crystal  symmetry  case  observed  functional  remark  result
scandium bismuth sulfide (ScBiS2)  P1, #1  -  -  PET-MAD-S 1.6 (machine-learned potential)  doubtful  V/N 25.8 A^3/atom
intermetallic PdNiSn  P42/mmc, #131  -  -  PBEsol  -  DOS within ~0.2 eV of EF 0.550 states/eV per atom; polycrystalline shear modulus in the Voigt-Reuss-Hill approximation 42.91 GPa; Hill-averaged Young's modulus 116.7 GPa; elastic constant C11 225.2 GPa; elastic constant C12 45.65 GPa; elastic constant C13 130.1 GPa
WOF3  Cmcm  -  -  HSE06  -  DOS within ~0.4 eV of EF 0.414 states/eV per atom
lanthanum zinc phosphide (LaZn5P)  P4/mmm, #123  -  -  r2SCAN+SOC  -  V/N 20.0 A^3/atom
Ag  Fm-3m  +3% biaxial strain in the (111) plane  unstrained Ag (Fm-3m): plasma energy 9.2 eV (optical constants), plasma energy 9.1 eV (Drude, interband term separate), plasma energy 9 eV  LDA  -  DOS within ~0.2 eV of EF 0.274 states/eV per atom; Fermi velocity averaged over the Fermi surface 13.95 10⁵ m/s; direction-averaged ωp 8.941 eV; in-plane Drude plasma frequency 8.876 eV; c-axis Drude plasma frequency 9.070 eV; direction-averaged resistivity scaling figure of merit (ρ0λ) 8.742 10⁻¹⁶ Ω m²
TlInBi2S4  R-3m  1 + 1 superlattice  -  PBEsol  -  elastic constant C44 34.15 GPa; Poisson's ratio from the Hill-averaged bulk and shear moduli 0.277; polycrystalline P-wave velocity 3.341 km/s; transverse acoustic velocity vT in polycrystalline form 1.857 km/s; θD from elastic constants 209.2 K
sodium potassium zirconium selenide (NaK3ZrSe4)  P-43m, #215  -  -  r²SCAN  without LO-TO splitting  highest Γ-point phonon frequency 265 1/cm
lead cadmium sulfide (PbCd3S4)  Cm, #8  -  -  MACE-MPA-0 (machine-learned potential)  without LO-TO splitting  highest Γ-point phonon frequency 281 1/cm
yttrium tantalum selenide (Y3TaSe7)  Cmcm, #63  -  -  r²SCAN  without LO-TO splitting  highest Γ-point phonon frequency 282 1/cm
hafnium ruthenium boride (HfRu2B2)  I4/mmm, #139  -  -  LDA  -  V/N 11.6 A^3/atom
ZnCdMgTe2Se  C2, #5  -  -  r²SCAN  -  orientationally averaged electronic relative permittivity εr,∞ 6.357; directionally averaged long-wavelength refractive index 2.521
ordered Sc0.5Al0.5N  P3m1, #156  +2% biaxial strain parallel to (11-20)  -  PET-MAD-S 1.6 (machine-learned potential)  -  V/N 12.7 A^3/atom
intermetallic MnTiNbAu  P4mm, #99  -  -  HSE06  -  DOS within ~0.2 eV of EF 0.541 states/eV per atom; spin polarization ratio near the Fermi energy -18.75 %; maximum local spin moment 4.115 μ_B
niobium monoselenide  P-6m2, #187  -  -  MS2  -  DOS within ~0.2 eV of EF 0.675 states/eV per atom; Fermi velocity averaged over the Fermi surface 5.207 10⁵ m/s
AlB7N8  P3m1, #156  +0.5% biaxial strain parallel to (0001)  -  r²SCAN  -  V/N 6.5 A^3/atom
intermetallic K2PbSnBi2  P3m1, #156  -  -  optB86b-vdW  -  V/N 38.9 A^3/atom
tungsten aluminum boride (WAlB4)  P6/mmm, #191  -  -  PBEsol  -  crystallographic density Dx 8.198 g cm⁻³; mean nearest-neighbour distance 1.943 Å; lattice constant a 2.965 Å; unit-cell edge length c 6.761 Å; average nearest-neighbor distance at the 12-coordinate W site 2.436 Å
AsTe2  C2/m, #12  +3% [001]/[010] shear strain  -  LDA  without LO-TO splitting  highest Γ-point phonon frequency 195 1/cm
boron trichloride  P63/m, #176  at 1 GPa  -  HSE06+D3  -  lowest optical phonon frequency at Γ (imaginary shown as negative) 42.06 1/cm
LaLi2O6I  R-3, #148  at 8 GPa  -  HSE06+BSE  doubtful  EB of the lowest-lying direct exciton 1.523 eV; RI at 589 nm (incl. excitons) 1.965
Sn4HfS6Se4  P3m1, #156  +0.75% biaxial strain parallel to (0001)  -  r2SCAN+D3(BJ)  -  (0001) out-of-plane strain -0.530 %
ordered NbAs0.25P0.75  Pmm2, #25  -3% biaxial strain parallel to (001)  -  HSE06  -  DOS within ~0.2 eV of EF 0.111 states/eV per atom; E_strain 35.81 meV/atom; avg. in-plane stress (+ = tension) -12.01 GPa
NaGeH  P21/m, #11  -  -  PBEsol  -  lowest optical phonon frequency at Γ (imaginary shown as negative) 111.7 1/cm
thorium thallium indium fluoride (ThTlInF6)  P-6, #174  +3% biaxial strain parallel to (0001)  -  PBEsol  -  E_strain 8.529 meV/atom; avg. in-plane stress (+ = tension) 2.543 GPa